Computed values

CaAu₂Zn₂Ga₂ in R-3m, substitutional Ag impurity at the Au site, dopant: Ag, 25% by mBEEF → DOS within ~0.4 eV of EF 0.351 states/eV per atom
Ba2CuO4 in I4/mmm, Co substituting for Cu, 1 in 5 by HSE06 (remark: doubtful: the cells may differ in a second way, such as a distortion that only some of them made, so their differences needn't come from the stated change) → substitutional energy -2.99 eV
orthorhombic Ca₃Mn₂O₇ in Cmc2₁, substitutional F impurity at the O site (site 3 of 4), sublattice concentration 1/28 by r²SCAN (remark: not the ground state) → substitutional energy -1.34 eV
NbCo3Al2 in P4/mmm, (110) surface, 7.8 Å film by r2SCAN+rVV10 → DOS within ~0.2 eV of EF 0.879 states/eV per atom
CoCrP₂(010) surface in P2₁/m, t_film = 6.1 Å by GGA-PBEsol → work function Φ 4.79 eV
SrZn₂F₆(11-20) surface in P-31m, t_film = 8.0 Å by HISS → calculated minimum vertical band gap 7.723 eV
NbMo3Al2C2 in P3m1, neutral Al-on-Mo antisite (site 3 of 3), 32-atom cell by LDA → DOS within ~0.4 eV of EF 0.535 states/eV per atom
SiSbSe₃ in R-3, 2D sheet, N = 2 layers by r2SCAN+D3(BJ) → electron affinity (EA) 4.21 eV